Calculated properties

r2SCAN+rVV10 gives MgSr2Sb2 (space group Cmc2_1) a rms displacement at 298 K (Sb, a) of 0.092 Å, a rms displacement at 298 K (Sb, b) of 0.106 Å and a rms displacement at 298 K (Sb, c) of 0.128 Å.

r2SCAN predicts that ErAsSe (space group Pnma) has a rms displacement at 298 K (Se, a) of 0.080 Å, a rms displacement at 298 K (Se, b) of 0.071 Å and a rms displacement at 298 K (Se, c) of 0.072 Å.

r2SCAN gives BaZnSe2O6 (space group P2_1/c) a rms displacement at 298 K (Ba, a) of 0.115 Å, a rms displacement at 298 K (Ba, b) of 0.120 Å, a rms displacement at 298 K (Ba, c) of 0.105 Å, a rms displacement at 298 K (Zn, a) of 0.110 Å, a rms displacement at 298 K (Zn, b) of 0.122 Å and a rms displacement at 298 K (Zn, c) of 0.116 Å.

r2SCAN predicts that WPb2O5 (space group C2/m) has a rms displacement at 298 K (O, a) of 0.144 Å, a rms displacement at 298 K (O, b) of 0.169 Å and a rms displacement at 298 K (O, c) of 0.162 Å.

r2SCAN predicts that AlSc2YS6 (space group R3) has a rms displacement at 298 K (S, c) of 0.095 Å and a rms displacement at 298 K (S, perpendicular to c) of 0.089 Å.

r2SCAN+rVV10 gives ScSe3 (space group Cmcm) a rms displacement at 298 K (Sc, a) of 0.087 Å, a rms displacement at 298 K (Sc, b) of 0.093 Å, a rms displacement at 298 K (Sc, c) of 0.087 Å, a rms displacement at 298 K (Se, a) of 0.091 Å, a rms displacement at 298 K (Se, b) of 0.096 Å and a rms displacement at 298 K (Se, c) of 0.091 Å.

r2SCAN+U predicts that VGaMgO4 (space group P4_122) has a rms displacement at 298 K (Mg, c) of 0.069 Å, a rms displacement at 298 K (Mg, perpendicular to c) of 0.065 Å, a rms displacement at 298 K (Ga, c) of 0.059 Å, a rms displacement at 298 K (Ga, perpendicular to c) of 0.058 Å, a rms displacement at 298 K (V, c) of 0.056 Å and a rms displacement at 298 K (V, perpendicular to c) of 0.057 Å.

r2SCAN predicts that Ir2Ag3LiO6 (space group C2/m) has a rms displacement at 298 K (Ir, a) of 0.081 Å, a rms displacement at 298 K (Ir, b) of 0.084 Å, a rms displacement at 298 K (Ir, c) of 0.075 Å, a rms displacement at 298 K (O, a) of 0.105 Å, a rms displacement at 298 K (O, b) of 0.105 Å and a rms displacement at 298 K (O, c) of 0.091 Å.